Computed values

Calculations on barium nickel trioxide (P63mc) (under biaxial strain of +1% in the (0001) plane) with r2SCAN (remark: doubtful) yield a strain energy Es of 1.820 meV per atom and a mean biaxial stress (tension positive) of 2.160 GPa. Calculations on CdZnTe2 (Pmm2) (under biaxial strain of +1% in the (001) plane) with LDA yield a strain energy Es of 1.000 meV per atom and a mean biaxial stress (tension positive) of 0.535 GPa. Calculations on stannite AZTS (under biaxial strain of +0.5% in the (110) plane) with PBEsol yield a strain energy Es of 0.357 meV per atom and a mean biaxial stress (tension positive) of 0.515 GPa. With rVV10, we obtain for WMo2STe3Se2 (Cm) (under biaxial strain of -1.5% in the (001) plane) a strain energy Es of 5.606 meV per atom and a mean biaxial stress (tension positive) of -2.552 GPa. Calculations on GeSi5 (P3m1) (-2.25% biaxial strain in (0001), no Poisson relaxation) with GFN1-xTB (tight binding) yield a strain energy Es of 15.54 meV per atom and a mean biaxial stress (tension positive) of -5.251 GPa. With r2SCAN+D3(BJ)-ATM, we obtain for K2Na2MgZn3P4 (Fmm2) (+3% axial strain along [100] at fixed cross-section) a strain energy Es of 5.418 meV per atom and an axial stress under uniaxial loading (tensile positive) of 2.627 GPa. With PET-OMat-S+D3(BJ) (machine-learned potential), we obtain for Ba2AuSb (Fm-3m) (under biaxial strain of +3% in the (001) plane) a strain energy Es of 13.31 meV per atom and a mean biaxial stress (tension positive) of 2.022 GPa. Calculations on LaGeN2F (Cmcm) (-2.4% axial strain along [100] at fixed cross-section) with PBEsol yield a strain energy Es of 3.564 meV per atom and an axial stress under uniaxial loading (tensile positive) of -3.164 GPa. With N12, we obtain for chalcopyrite zinc germanium dinitride (under biaxial strain of -0.5% in the (001) plane) a strain energy Es of 0.474 meV per atom and a mean biaxial stress (tension positive) of -1.215 GPa. With vdW-DF-cx, we obtain for PtSSe (C2/m) (+2.4% biaxial strain in (100), no Poisson relaxation) a strain energy Es of 14.03 meV per atom and a mean biaxial stress (tension positive) of 4.350 GPa. With PET-MAD-S 1.6 (machine-learned potential), we obtain for zinc-blende GaN (F-43m) (-1% biaxial strain in the (110) plane) a strain energy Es of 2.958 meV per atom and a mean biaxial stress (tension positive) of -4.240 GPa. With LDA, we obtain for GaAlN2 (P4/nmm) (applied [110]–[001] shear of +3%) a strain energy Es of 6.466 meV per atom and a shear stress component of 7.869 GPa. Calculations on NiAs-type magnesium telluride (applied [1-100]–[11-20] shear of +1.5%) with rev-vdW-DF2 yield a strain energy Es of 0.377 meV per atom and a shear stress component of 0.311 GPa. With GFN1-xTB (tight binding), we obtain for 2H-tungsten(IV) selenide (P63/mmc) (under uniaxial strain of -1% in the [11-20] direction) a strain energy Es of 1.073 meV per atom and an axial stress under uniaxial loading (tensile positive) of -1.860 GPa. With r2SCAN, we obtain for CsBi2F7 (Cmmm) (+1.5% axial strain along [001] at fixed cross-section) a strain energy Es of 1.842 meV per atom and an axial stress under uniaxial loading (tensile positive) of 1.996 GPa. Calculations on SrSc2O4 (Ama2) (+1% biaxial strain in the (010) plane, other dimensions held) with r2SCAN+SOC yield a strain energy Es of 1.353 meV per atom and a mean biaxial stress (tension positive) of 1.253 GPa. Calculations on Ba2ZnH6 (P-3m1) (+2.4% biaxial strain in the (0001) plane, other dimensions held) with r2SCAN yield a strain energy Es of 5.609 meV per atom and a mean biaxial stress (tension positive) of 2.662 GPa. Calculations on MgCdTe2 (R3m) (under uniaxial strain of -2% in the [0001] direction) with PBEsol yield a strain energy Es of 1.935 meV per atom and an axial stress under uniaxial loading (tensile positive) of -0.884 GPa. With PET-OMat-S (machine-learned potential), we obtain for KNaTiF6 (P312) (under biaxial strain of +2% in the (10-10) plane) a strain energy Es of 1.453 meV per atom and a mean biaxial stress (tension positive) of 0.656 GPa. Calculations on Sr2Ag2AsPO8 (Amm2) (under uniaxial strain of +1% in the [010] direction) with r2SCAN yield a strain energy Es of 0.442 meV per atom and an axial stress under uniaxial loading (tensile positive) of 0.982 GPa. Calculations on zinc metagermanate ilmenite (+3% biaxial strain in (11-20), no Poisson relaxation) with r2SCAN yield a strain energy Es of 21.50 meV per atom and a mean biaxial stress (tension positive) of 10.57 GPa. Calculations on tetragonal scheelite bismuth orthovanadate (I41/a) (under biaxial strain of +1% in the (001) plane) with r2SCAN yield a strain energy Es of 1.780 meV per atom and a mean biaxial stress (tension positive) of 2.213 GPa. Calculations on Hg2GeSiAs4 (I-4) (under uniaxial strain of -2% in the [001] direction) with HSE06 (remark: doubtful: the run may have ended in a false, metastable or unconverged electronic or spin state) yield a strain energy Es of 1.916 meV per atom and an axial stress under uniaxial loading (tensile positive) of -1.074 GPa. Calculations on Mg2Pd3Sb (P-3m1) (+2.4% biaxial strain in (0001), no Poisson relaxation) with vdW-DF (remark: doubtful) yield a strain energy Es of 13.33 meV per atom.